Simulation summary

BiRh2O3F3 [P31m] by r2SCAN+rVV10 => formation energy -1.50 eV per atom
MgGa2Te4 [R3] by r2SCAN => formation energy -0.59 eV per atom
Cd2SiO4 [Fd-3m] by HSE06 => formation energy -1.77 eV per atom
Ti2W3SbAs9 [C2/m] by r2SCAN => formation energy -0.31 eV per atom